## Sc₂TmLaO₆ (space group Pmc2₁)
DFT-r2SCAN results
formation energy per atom: -3.8 eV/atom

## GaBe₂Ta₃C (space group Fd3̄m)
DFT-PBEsol results
bulk elastic modulus: 204 GPa

## PdCs₂C₂ (space group P3̄m1)
r2SCAN+rVV10 results
density: 4.59 g/cc
energy relative to competing phases: -3 meV atom⁻¹
cohesive energy: 4.33 eV/atom

## CuWSi (space group P4/nmm)
a learned potential, on a structure that the potential relaxed and DFT didn't results
mean atomic volume of the structure optimised with a machine-learned potential and not with DFT: 13.10 A^3/atom
formation energy from a machine-learning potential on its own relaxed structure without DFT relaxation: 0.039 eV/atom
MLIP energy above competing phases (MLIP-relaxed structure, no DFT relaxation): 189 meV atom⁻¹

## Be₂W (space group Fd3̄m)
DFT-r2SCAN results
shear modulus μ: 196 GPa
Young's modulus: 458 GPa

## Ir3Ge (space group I4/mcm)
DFT-r2SCAN results
density: 18.89 g/cc
energy relative to competing phases: 71 meV atom⁻¹
cohesive energy: 6.41 eV/atom
D(E_F): 0.58 per eV per atom

## BeZnS₂ (space group P4̄m2), bands: hse06, direction: fastest, kelvin: 300, field: 100, length: 50
ensemble Monte Carlo (on r2SCAN's valleys corrected by HSE06) results
electron v_d,max: 1.57 10⁷ cm/s
electric field to reach 90% of the maximum electron drift velocity: 160 kV/cm
relative decrease in electron velocity between the peak-velocity field and twice that field: 17 %
electron v_d (100 kV/cm): 1.19 10⁷ cm/s
average energy per electron in an electric field of 100 kV/cm: 0.077 eV
transient electron drift velocity averaged over the initial 50 nm at 100 kV/cm: 1.12 10⁷ cm/s

## Ru₆Zr₂B (space group Fm3̄m)
DFT-PBEsol results
formation energy per atom: -0.3 eV/atom